First-principles data

- clean CoSi2(111) with the surface stacking sequence Si/Co/Si, surface Co atom (bonded to 6 Si, and to C and Al of the adsorbate; 0.1 Å below the adsorbate-free surface's top heavy atom) beside intact adsorbed AlMe3, coverage 0.91 per nm²: r2SCAN ΔSCF on r2SCAN+rVV10 geometries (remark: its lab check passed, but had no case like this; its calibration, in a metal, may not carry over; at best metastable, as a reacted form is lower) Co 2p3/2 core-electron binding energy (CEBE) from E_F on a scale anchored to one measured line 778.38 eV
- uncovered (0001) face of cobalt, surface Co atom (bonded to 9 Co, and to Mo of the adsorbate; 0.2 Å below the adsorbate-free surface's top heavy atom) beside the adsorbed product of the step MoF6 → MoF5* + F*, coverage 1.19 per nm²: r2SCAN ΔSCF on r2SCAN+rVV10 geometries (remark: its lab check passed, but had no case like this; its calibration, in a metal, may not carry over; the product may have lower forms; about the mean of a spin-split line) Co 2p3/2 core-electron binding energy (CEBE) from E_F on a scale anchored to one measured line 778.33 eV